| formula | space group | case | method | result |
|---|---|---|---|---|
| 1T-S$_{2}$Sn | - | absolute temperature 600 K | r²SCAN+rVV10 | median group speed of heat-carrying modes in the direction of poorest heat conduction 1.6 km s⁻¹; median τ$_{ph}$ (heat carriers, lowest-κ direction) 37 ps |
| BiMnSe$_{3}$ | P2$_{1}$/m | absolute temperature 300 K | r²SCAN+rVV10 | median group speed of heat-carrying modes in the direction of poorest heat conduction 0.85 km s⁻¹; median τ$_{ph}$ (heat carriers, lowest-κ direction) 6.5 ps |
| BaCuTe$_{3}$Y | Cmcm | absolute temperature 300 K | r²SCAN+rVV10 | median group velocity v$_{g}$ of the heat carriers in the direction of maximum thermal conductivity 1.4 km s⁻¹; τ$_{median}$ of heat carriers along the axis of largest κ 9.5 ps |
| CuAl3As2Se2 | P-4m2 | at 300 K | DFT-r2SCAN | median group speed of heat-carrying modes in the direction of poorest heat conduction 2.6 km s⁻¹; median τ$_{ph}$ (heat carriers, lowest-κ direction) 89 ps |
| AsCaO$_{6}$Sb | P$\bar{3}$1c | absolute temperature 300 K | DFT-r2SCAN | median group velocity v$_{g}$ of the heat carriers in the direction of maximum thermal conductivity 2.9 km s⁻¹; τ$_{median}$ of heat carriers along the axis of largest κ 12 ps |
| NOS$_{2}$Y$_{3}$ | C2/m | absolute temperature 300 K | DFT-r2SCAN | median group velocity v$_{g}$ of the heat carriers in the direction of maximum thermal conductivity 2.2 km s⁻¹; τ$_{median}$ of heat carriers along the axis of largest κ 14 ps |
| AsCoO$_{6}$Rh | P$\bar{3}$1c | absolute temperature 300 K | r²SCAN+U | median group velocity v$_{g}$ of the heat carriers in the direction of maximum thermal conductivity 3.1 km s⁻¹; τ$_{median}$ of heat carriers along the axis of largest κ 13 ps |
| Cr$_{2}$MnSe$_{6}$ | C2/m | absolute temperature 600 K | r²SCAN+rVV10 | median group velocity v$_{g}$ of the heat carriers in the direction of maximum thermal conductivity 1.8 km s⁻¹; τ$_{median}$ of heat carriers along the axis of largest κ 8.2 ps |